First-principles data

rhombohedral CaLa2RhO6 (space group R-3, #148) / r2SCAN / spin polarization near the Fermi level -99.56 % / largest atomic spin magnetic moment 0.573 Bohr magnetons
tetragonal Sc4IrCo (space group P4/mmm, #123) / BLYP / spin polarization near the Fermi level 6.50 % / largest atomic spin magnetic moment 0.614 Bohr magnetons